Calculated properties

Cu4 Ga1 Mn1 in Cmmm by r2SCAN → stiffness coefficient c44 96.3 GPa, stiffness coefficient c55 -0.5 GPa, stiffness coefficient c66 97.4 GPa
Mo1 O4 V1 Zn1 in C2/c by r2SCAN+U → compression modulus 178 GPa
Mn3 Ni4 Zn1 in R-3m by r2SCAN → average volume per atom 12.2 Å³/atom
La4 N10 W3 in I4/mmm by r2SCAN → computed band-gap energy 0.00 eV
Ca1 Ga2 La1 in Amm2 by r2SCAN → real permittivity ε′ at 633 nm 3.0, imaginary permittivity ε″ at 633 nm 19
Se3 Te1 Zn4 in R3m by r2SCAN + SOC → spin-orbit-induced spin splitting in the valence band 0.00 meV, conduction-band spin splitting 0.00 meV, coefficient α of the linear-in-k spin splitting in the conduction band 0.08 eV Å
Rb3U3VS8 in R-3m by r2SCAN+rVV10 → ω_p 1.27 eV, rms band velocity at the Fermi level 2.68 ×10⁵ m/s, λ × ρ_0 83.0 ×10⁻¹⁶ Ω m², minimum plasma frequency 0.01 eV, plasma frequency along the direction where it is highest 1.56 eV, resistivity–mean free path product along the best axis 55.3 ×10⁻¹⁶ Ω m²
Al2 La1 Pt2 in I4/mmm by r2SCAN (remark: metallic, and in good metals electrons carry most of the heat) → electronic thermal conductivity from the Wiedemann–Franz law at 300 K 33 W/mK, B/G ratio 5.19, P-wave velocity V_P 3.97 km/s, v_t 1.55 km/s, average sound velocity 1.76 km/s, Θ_D 194 K, theoretical minimum κ_L 0.54 W/mK
Gd1 O12 P4 Rb1 in P2_1/c by r2SCAN → hole effective density of states (Nv) at 300 K 1.2e+21 cm⁻³, splitting between the top valence band and the next same-spin band 0.00 eV, absolute energy difference between the majority- and minority-spin VBMs 0.03 eV
Eu11Cd6Sb12 in C2/m by r2SCAN+rVV10 → mean Bader basin volume V_Bader of Eu 22.3 Å^3, mean Bader basin volume V_Bader of Cd 23.5 Å^3, mean Bader basin volume V_Bader of Sb 40.7 Å^3
Se4 Sr2 U1 in Pbam by r2SCAN+rVV10 → net spin moment 0.00 Bohr magnetons per atom
Ag5 Pd1 in Immm by r2SCAN → reflectivity (450 nm) 56 %, reflectivity (550 nm) 63 %, reflectivity (633 nm) 69 %, reflectivity (650 nm) 70 %
In1 Pd1 in Cmcm by r2SCAN → ω_p 6.80 eV, rms band velocity at the Fermi level 10.0 ×10⁵ m/s, λ × ρ_0 11.0 ×10⁻¹⁶ Ω m², minimum plasma frequency 6.24 eV, plasma frequency along the direction where it is highest 7.26 eV, resistivity–mean free path product along the best axis 10.0 ×10⁻¹⁶ Ω m²
O6 Ti1 W1 Zn2 in R3 by r2SCAN+U → average volume per atom 10.7 Å³/atom
Ca3EuN2I2 in Pm by r2SCAN → b-axis hole effective mass 20 m_e
PbLaFe2O6 in Imm2 by r2SCAN+U → density of states at the Fermi level 0.11 per eV per atom